Formula & Space group & Method & Remark & Formation energy [eV per atom] \\
\hline
OsRuP$_{4}$ & P2/m & vdW-DF-cx & doubtful: it includes the strain energy of another functional's geometry & -0.6 \\